Compound	System	Functional	Remark	Result
breakup of surface-bound NH2N into surface-bound NH2 and N fragments on (10-11)-oriented, N-terminated epsilon-phase TaN	-	rev-vdW-DF2	not checked against measurements	reaction energy (each species adsorbed separately) -2.18 eV
SiF* → F* + Si* on Ru(0001)	-	RPBE//rev-vdW-DF2	not checked against measurements	reaction energy (each species adsorbed separately) 1.46 eV
dissociation of adsorbed O2 into 2 adsorbed O atoms on Rh(111) at a Cl precoverage of 4.0 nm⁻²	slab area 1.01 × 10⁻¹⁴ cm² per cell	RPBE//rev-vdW-DF2	not checked against measurements	reaction energy (each species adsorbed separately) -2.04 eV
the reaction cyclo[CCCHCHCH]* → CCHCHCHC* on Al/Ni-terminated NiAl(110)	-	rev-vdW-DF2	not checked against measurements	reaction energy (each species adsorbed separately) -0.09 eV
amorphous Si3N4 with 4.3 NH2 and 4.3 NH per nm²	reaction N-H* + Hf(NMe2)4 → N-Hf(NMe2)3* + HNMe2 (Hf(NMe2)4 = tetrakis(dimethylamido)hafnium) at a full inhibitor layer of HCOOH (bound by HCOOH + NH2* → CHO2* + NH3; 4.3 per nm²), less one molecule per cell,, 1.16 nm² cell	HSE06-D3(BJ)//r2SCAN+rVV10	not checked against measurements; its edge-sharing tetrahedra may be unusually reactive; one patch of a glass that a learned potential made; other bonds change too; the separated products may be too high; the slab has a lower form	reaction energy (from the separated reactants to the separated products) -1.81 eV
bare tungsten(110)	reaction C3H7Si* → C3H7* + Si* at a full inhibitor layer of trichloro(propyl)silane (bound by Si(nPr)Cl3 → SiC3H7* + 3 Cl*; 1.3 per nm²), 1.48 nm² of surface per supercell	RPBE//r2SCAN+rVV10	r2SCAN+rVV10 missed its lab check on layers' densities and losses; the products may lie far above their lowest places	reaction energy (to the adsorbed products) 1.71 eV
SiHOC(CH3)(CHC(CH3)(O))(a) fragmentation to acac(a) + SiH(a) on (011)-oriented, Si-terminated RhSi (MnP type, axes chosen so that b < a < c)	acac: acetylacetonate	r2SCAN+rVV10//rev-vdW-DF2	not checked against measurements	reaction energy (each species adsorbed separately) 0.99 eV
dissociation of adsorbed CH3CH(CH2)OH into adsorbed CH3C(CH2)OH and H on Cu(111)	-	r2SCAN+rVV10//rev-vdW-DF2	not checked against measurements	reaction energy (each species adsorbed separately) -0.12 eV
the reaction Al(CH3CH(CH2)CH3)2(N(CH3)2)* → Al(CH3CH(CH2)CH3)(N(CH3)2)* + CH3CH(CH2)CH3* on Al/Sc-terminated Al3Sc(111)	-	RPBE//rev-vdW-DF2	this method puts whole depositions too far uphill	reaction energy (each species adsorbed separately) -0.29 eV
the reaction CH3CH2CH2CH2* → CH3CH2CHCH2* + H* on Mo(110)	-	RPBE//rev-vdW-DF2	not checked against measurements	reaction energy (each species adsorbed separately) -0.30 eV
(2×1)-reconstructed Si(100) carrying one Br on every dimer atom	etch step Br2(g) → Br (near the surface, with no covalent bond to it) + Br (on its neighbour Si), with none of the surface's bonds parted, where Br isn't free, but shares its unpaired electron with Br, 2.9 Å away (the first reaction of Br2 near the Si-Si back bond of (*Si)2(*SiBr)SiBr), periodic surface cell, 1.18 nm² in area	HSE06-D3(BJ)//r2SCAN+rVV10	not checked against measurements; a structure isn't fully relaxed	reaction energy (from the separated reactants to the product) 1.36 eV
bare TiN(100)	reaction [C2H3O2]* + MoCp2H2 → H* + [C2H3O2]MoH(C5H5)2* (MoCp2H2 = bis(cyclopentadienyl)dihydridomolybdenum) at a full inhibitor layer of acetic acid (bound by AcOH → C2H3O2* + ½ H2; 5.6 per nm²), less one molecule per cell,, 1.78 nm² cell	rev-vdW-DF2//r2SCAN+rVV10	not checked against measurements; a spectator ligand has slipped on or left its metal	reaction energy (from the separated reactants to the adsorbed products) 1.69 eV
bare platinum(111)	reaction BuSH → SBu* + H* (by S-H scission; BuSH = butanethiol), 1.07 nm² of surface per supercell	optB88-vdW//r2SCAN+rVV10	not checked against measurements; its electronic state is in doubt	reaction energy (from the separated reactants to the adsorbed products) -2.22 eV
Mo(NH)(PF3)2* → MoN(PF3)2* + H* on the Mo/N-terminated β-Mo2N(001) surface	-	optB88-vdW//rev-vdW-DF2	this method puts whole depositions too far uphill	reaction energy (each species adsorbed separately) 0.27 eV
MoF6* + SiH3* → MoF5* + SiH3F* step on the (112) surface of tetragonal MoSi2 with Si termination	-	optB88-vdW//rev-vdW-DF2	this method puts whole depositions too far uphill	reaction energy (each species adsorbed separately) -0.03 eV
decomposition of adsorbed Si(CH3)3(OC(CH3)(CHC(CH3)(O))) to adsorbed Si(CH3)2(OC(CH3)(CHC(CH3)(O))) and adsorbed CH3 on Ir(111)	-	optB88-vdW//rev-vdW-DF2	not checked against measurements	reaction energy (each species adsorbed separately) -0.72 eV
the reaction NHNH* → 2 NH* on Hf/N-terminated HfN(100)	-	rev-vdW-DF2	not checked against measurements; the program warned about an electronic state	reaction energy (each species adsorbed separately) -0.41 eV
amorphous MoO3 with 4.1 OH per nm² (a model of molybdenum's native oxide)	reaction Hf(NMe2)4 → Hf(NMe2)3* + NMe2* (Hf(NMe2)4 = tetrakis(dimethylamido)hafnium), 1.46 nm² cell	r2SCAN+rVV10	not checked against measurements; one patch of a glass that a learned potential made	reaction energy (from the separated reactants to the adsorbed products) -3.20 eV
non-crystalline Al2O3 with 7.2 surface OH groups per square nanometer	reaction O-H* + MoOCl4 → O-MoOCl3* + HCl at a full inhibitor layer of acetylacetone (enol) (bound by Hacac + OH* → C5H7O2* + H2O; 3.6 per nm²), less one molecule per cell,, 1.11 nm² of surface per supercell	r2SCAN+rVV10	not checked against measurements; one patch of a glass that a learned potential made; the slab has a lower form	reaction energy (from the separated reactants to the adsorbed products) -1.03 eV; reaction energy (from the separated reactants to the separated products) -0.68 eV
surface reaction Pt(CO)2(a) → Pt(CO)(a) + CO(a) over Si-terminated PtSi(011) (axes b < a < c)	-	optB88-vdW//rev-vdW-DF2	this method puts whole depositions too far uphill	reaction energy (each species adsorbed separately) 0.30 eV
H-covered Si0.75Ge0.25(001)-2×1, strained to the lattice of Si (−1.0%)	reaction H* + H* → H2(g) (recombinative desorption) at neighbouring atoms of two dimers in one row (Si-H and Si-H), 2.36 nm² cell	HSE06-D3(BJ)//r2SCAN+rVV10	not checked against measurements; one random arrangement of the alloy	reaction energy (to the separated products) 2.37 eV; reaction energy (to the adsorbed products, before desorption) 2.29 eV; desorption energy of the gaseous product 0.08 eV
amorphous SiBCN with 8% H (modelled as Si28B24N54C8H10)	reaction B-C + HF → B-F + H-C of one molecule with one B-C bond, at one 1.61 Å bond picked as typical, with the attacked B bonded to 2 N and 1 C, and the leaving C to 1 B and 3 Si at angles of 102°, 110° and 132° to the bond	PBE0-D3(BJ) on r2SCAN+rVV10 geometries	the same calculation in r2SCAN+rVV10 missed its lab check on reaction energies; the glass is a bond-switching model; this glass's gap and easiest reactions may be those of defects	reaction energy (from the free gas and the empty glass, negative if favourable) -0.98 eV
BBB(a) → B2(a) + B(a) on the Si-terminated (112) face of the tetragonal polymorph of WSi2	-	rev-vdW-DF2	not checked against measurements; an adsorbed atom has sunk below the surface	reaction energy (each species adsorbed separately) 0.29 eV
non-crystalline SiO2 with 4.1 surface OH groups per square nanometer	reaction O-[C6H15Si]* + HfCp(NMe2)3 → O-Hf(C5H5)(NMe2)2* + [C6H15Si]NMe2 (HfCp(NMe2)3 = (cyclopentadienyl)tris(dimethylamido)hafnium) at a full inhibitor layer of butyl(dimethylamino)dimethylsilane (bound by SiMe2(nBu)(NMe2) + H* → SiC6H15* + C2H7N; 2.1 per nm²), 1.45 nm² of surface per supercell	optB88-vdW//r2SCAN+rVV10	not checked against measurements; one patch of a glass that a learned potential made; the separated products may be too high; the slab has a lower form	reaction energy (from the separated reactants to the separated products) 0.06 eV
Si32P4O74 supercell representing PSG with Si/P = 8	reaction P=O + NH3 → P(NH2)-OH of one molecule with one P=O bond, average of 3 typical bonds	r2SCAN on r2SCAN+rVV10 geometries	the same calculation in r2SCAN+rVV10 missed its lab check on reaction energies; the glass is a bond-switching model	reaction energy (from the free gas and the empty glass, negative if favourable) 0.85 eV
dissociation of adsorbed SiHCl3 into adsorbed SiCl3 and H on Si/Ti-terminated C54 TiSi2(131) (a < b < c setting)	-	rev-vdW-DF2	not checked against measurements	reaction energy (each species adsorbed separately) -1.33 eV
the reaction Al(C2H5)(Cp)* → Al(Cp)* + C2H5* on Al-terminated Al3Ta(110)	-	RPBE//rev-vdW-DF2	this method puts whole depositions too far uphill	reaction energy (each species adsorbed separately) 0.01 eV
dissociation of adsorbed CH3CCHC into adsorbed CH2CCHC and H on Ni(111)	-	rev-vdW-DF2	not checked against measurements	reaction energy (each species adsorbed separately) -0.09 eV
dissociation of adsorbed CN into C and N adatoms on the Si-terminated CoSi2(111) surface	-	r2SCAN+rVV10//rev-vdW-DF2	not checked against measurements; the surface itself rearranges	reaction energy (each species adsorbed separately) 1.58 eV
Cl transfer from TiCpCl3* to AlI3* to form TiCpCl2* and AlClI3* on Al-terminated Al3Ti(110)	-	optB88-vdW//rev-vdW-DF2	this method puts whole depositions too far uphill; a bond is so stretched that an adsorbate may be little more than its pieces	reaction energy (each species adsorbed separately) -0.17 eV
HfAl2O5 in non-crystalline form	reaction Al-O + H2O → Al-OH + H-O of one molecule with one Al-O bond, average of 3 typical bonds	PBE0-D3(BJ) on r2SCAN+rVV10 geometries	the same calculation in r2SCAN+rVV10 missed its lab check on reaction energies; a learned potential made the glass; the search is unsure in glasses with a metal; many such bonds gave no path; at some sites the attacked bond doesn't fully break; at some sites it includes a lasting rearrangement of the glass	reaction energy (from the free gas and the empty glass, negative if favourable) 0.48 eV
*CH2CCH → *CHCCH + *H on the Ni/Si-terminated NiSi(111) facet	-	rev-vdW-DF2	not checked against measurements	reaction energy (each species adsorbed separately) -0.11 eV